First-principles data

We ran r2SCAN meta-GGA on tetragonal LaOsSi3 (#107) (remark: metallic, and in good metals electrons carry most of the heat) and found that its electronic thermal conductivity from the Wiedemann–Franz law at 300 K is 23 W/m·K, its B/G is 1.77, its longitudinal speed of sound is 5.36 km s⁻¹, its transverse sound velocity is 3.05 km s⁻¹, its average acoustic velocity is 3.39 km s⁻¹, its Debye temperature is 382 K and its lower limit of lattice thermal conductivity is 0.92 W/m·K.
When orthorhombic Y2CoPdAl4 (#38) is calculated with r2SCAN meta-GGA, the yttrium 4d occupation number per atom is 2.1, the centre of gravity of the occupied Y 4d states with respect to the Fermi energy is -2.16 eV, the cobalt 3d occupation number per atom is 8.0, the centre of gravity of the occupied Co 3d states with respect to the Fermi energy is -1.38 eV, the palladium 4d occupation number per atom is 9.3 and the centre of gravity of the occupied Pd 4d states with respect to the Fermi energy is -4.14 eV.
When tetragonal iron chromite (#141) is calculated with r²SCAN+U, the E_form is -2.17 eV atom⁻¹. Measurements on FeCr2O4 (chromite, Fd-3m) find a formation enthalpy of -1444.7 kJ/mol (298 K).
When monoclinic cerium disulfide (#14) is calculated with r2SCAN meta-GGA, the Fermi-level DOS projected onto Ce 5d orbitals (per eV per Ce atom) is 0.002, the Fermi-level DOS projected onto Ce 4f orbitals (per eV per Ce atom) is 0.082 and the Fermi-level DOS projected onto S 3p orbitals (per eV per S atom) is 0.001.
When tetragonal LaScP (#139) is calculated with r2SCAN meta-GGA, the volume is 23.8 Å³/atom.
When tetragonal Y2MnCoSi2 (#115) is calculated with r2SCAN meta-GGA, the silicon 3p occupation number per atom is 3.3 and the centre of gravity of the occupied Si 3p states with respect to the Fermi energy is -2.94 eV.
When monoclinic La3ScS6 (#11) is calculated with r²SCAN+rVV10, the hole effective mass at 7° from [10−1] is 0.41 m0, the hole effective mass along [010] is 1.3 m0 and the hole effective mass at 11° from [101] is 2.7 m0.
We ran r2SCAN meta-GGA on orthorhombic Nb4Cr2Si5 (#72) and found that its E_form is -0.53 eV atom⁻¹.